Simulation summary

Calculations on the (010) surface of Si4CGe3 [Cm] (5.5 Å film) with LDA yield a surface energy of 1.13 J/m2. With PBEsol, we obtain for a (110)-oriented surface of CsCl-type AlPt (d_slab = 10.8 Å) a work function of 4.82 eV. With optB88-vdW, we obtain for LaNbN2Cl2 [R3m] (remark: doubtful: it includes the strain energy of another functional's geometry) a formation energy of -1.80 eV/atom. With rev-vdW-DF2, we obtain for an ultrathin sheet of Hf2SnS6 [No. 12] (2 monolayers) a cleavage energy of 0.31 J/m2. Calculations on a neutral S monovacancy in PdSeS [No. 19] (24-atom simulation cell, with respect to the elemental phases) with LAK (remark: doubtful: it includes the strain energy of another functional's geometry) yield a formation energy of 1.42 eV. With r²SCAN+D3(BJ), we obtain for HfSnSeS3 [C2/m] a mean distance from Sn to its 6 nearest neighbours of 2.615 Å and a mean distance from Hf to its 6 nearest neighbours of 2.579 Å. With MACE-MPA-0 (machine-learned potential), we obtain for a C substitutional on N (next to 2 In and 4 Sc) in ScInN2 [No. 123] (sublattice concentration 1/16) a substitution energy of 2.55 eV. Calculations on the (11-20) surface of SnGe2SeTe2 [P3m1] (8.5 Å film) with PBE yield a surface energy of 0.21 J/m2. Calculations on LiTiO2 [No. 141] with LDA yield a density of states within about 0.2 eV of the Fermi level of 0.304 states/eV per atom. With PBE, we obtain for a (110) film of InPbTe2 (about 13 Å thick ({100} on the underlying cubic axes)) a calculated band gap of 0.00 eV. Calculations on CdMgO2 [No. 166] with PBEsol yield a formation energy of -1.90 eV/atom. Calculations on a (001)-oriented surface of rock-salt lead selenide [No. 225] (d_slab = 12.4 Å) with LDA yield a surface energy of 0.31 J/m2.